At the DFT-LDA level, Hf<sub>2</sub>ZrS<sub>5</sub>Se (space group #8) (remark: doubtful: it includes the strain energy of another functional's geometry) shows an E<sub>f</sub> of -1.63 eV/atom.
According to r2SCAN+SOC, GaRhF6 (space group R-3) has an E<sub>f</sub> of -2.33 eV/atom.
At the DFT-LDA level, ZrAlSe (space group P4/nmm) shows an E<sub>f</sub> of -0.93 eV/atom.
At the r2SCAN+D3(BJ) level, HfTeSe (space group #12) (+1.5% isotropic strain within the (100) plane) shows a volume per atom of 28.9 Å3/atom.
At the r²SCAN level, NaY<sub>2</sub>AgSe<sub>4</sub> (space group #10) ([010] axis strained uniaxially by -1%) (remark: without LO-TO splitting) shows a highest optical phonon frequency at Γ of 221 cm⁻¹.
According to PET-OMat-S (machine-learned potential), CaZrPd<sub>2</sub> (space group #123) has a bulk elastic modulus of 72 GPa.
At the HISS level, ZnVAlO<sub>4</sub> (space group #74) (remark: doubtful) shows a calculated E<sub>g</sub> of 3.43 eV.
At the GGA-PBEsol level, MgZrFe<sub>4</sub> (space group #216) shows an electronic DOS in a window of about ±0.2 eV centered on the Fermi energy of 0.746 states/eV per atom, a degree of spin polarisation around E<sub>F</sub> of 15.64 % and a max. atomic spin moment m<sub>s</sub> of 1.577 μ_B.
At the SCAN+rVV10 level, Y<sub>6</sub>Al<sub>2</sub>N (space group #225) shows a calculated E<sub>g</sub> of 0.00 eV.
At the vdW-DF-cx level, Mg2ScPd3 (space group P4/mmm) shows an electronic DOS in a window of about ±0.2 eV centered on the Fermi energy of 0.463 states/eV per atom.
At the HSE12s level, YNb<sub>2</sub>Ge<sub>2</sub> (space group #139) (remark: without LO-TO splitting) shows a highest optical phonon frequency at Γ of 284 cm⁻¹.
At the vdW-DF3-opt1 level, Na<sub>2</sub>LiAs (space group #194) shows an E<sub>f</sub> of -0.55 eV/atom.